Computed values

La4Pt3Ni (space group Pmm2) was studied in r2SCAN, where its lattice parameter a equals 3.975 Å, its b-axis lattice constant equals 4.481 Å and its length of lattice vector c equals 11.12 Å.